Crystal & Symmetry & System & Theory & Density of states within about 0.2 eV of the Fermi level [states/eV per atom] \\
\hline
Zr2Nb2CN3 & R3m & (11-20) surface, 4.8 Å film & PBEsol & 0.491 \\